With r²SCAN, we obtain for the (1 1 0) surface plane of Mg-Pd-Au compound Mg₂PdAu₈ (space group C2/m) (slab thickness = 7.8 Å) an electronic DOS in a window of about ±0.2 eV centered on the Fermi energy of 0.304 states/eV per atom.

Calculations on the (11-20) surface of Zr3Ta2AlC2 (space group P3m1) (6.3 Å film) with r²SCAN yield an electronic DOS in a window of about ±0.2 eV centered on the Fermi energy of 0.665 states/eV per atom.

Calculations on the (11-20) surface plane of tantalum iron boride TaFeB₄ (space group P6/mmm) (slab thickness = 7.7 Å) with r²SCAN (remark: doubtful: the cells may be in different spin or electronic states, so their differences needn't come from the stated change) yield an electronic DOS in a window of about ±0.2 eV centered on the Fermi energy of 0.320 states/eV per atom.

Calculations on the (11-20) surface plane of platinum nickel silicide PtNi₂Si₄ (space group R-3m) (slab thickness = 7.3 Å) with PBEsol (remark: doubtful) yield an electronic DOS in a window of about ±0.2 eV centered on the Fermi energy of 0.415 states/eV per atom.

Calculations on the (11-20) surface of La2PdAgGe2 (space group P-6m2) (11.0 Å film) with WC yield an electronic DOS in a window of about ±0.2 eV centered on the Fermi energy of 0.721 states/eV per atom.

Calculations on the (1 1 0) surface plane of Ba-Ca-Mg compound BaCa₂Mg (space group P4/mmm) (slab thickness = 8.3 Å) with WC yield an electronic DOS in a window of about ±0.2 eV centered on the Fermi energy of 1.297 states/eV per atom.

Calculations on the (10-10) surface plane of titanium platinum germanide Ti₆PtGe₂ (space group P-62m) (slab thickness = 18.6 Å) with GAM yield an electronic DOS in a window of about ±0.2 eV centered on the Fermi energy of 1.156 states/eV per atom.

Calculations on the (1 0 0) surface plane of yttrium copper oxide Y₂Cu₂O₅ (space group C2/m) (slab thickness = 11.5 Å) with HSE06 yield an electronic DOS in a window of about ±0.2 eV centered on the Fermi energy of 0.204 states/eV per atom.

Calculations on the palladium telluride Pd₂Te (space group I4/mmm) with HSE06 yield an electronic DOS in a window of about ±0.2 eV centered on the Fermi energy of 0.388 states/eV per atom and a Fermi-surface average of vF of 9.512 10⁵ m/s.

With r²SCAN, we obtain for the (10-10) surface plane of platinum silicide Pt₂Si₃ (space group P6₃/mmc) (slab thickness = 6.8 Å) an electronic DOS in a window of about ±0.2 eV centered on the Fermi energy of 0.549 states/eV per atom.

With HSE06, we obtain for a Sc₄AsTe₃(1 0 0) slab (space group I4/mmm) (slab thickness = 8.5 Å) (remark: doubtful) an electronic DOS in a window of about ±0.2 eV centered on the Fermi energy of 0.484 states/eV per atom.

Calculations on the (0 0 1) surface plane of gold tin antimonide AuSnSb (space group P2₁3) (slab thickness = 10.0 Å) with HSE06 yield an electronic DOS in a window of about ±0.2 eV centered on the Fermi energy of 0.254 states/eV per atom.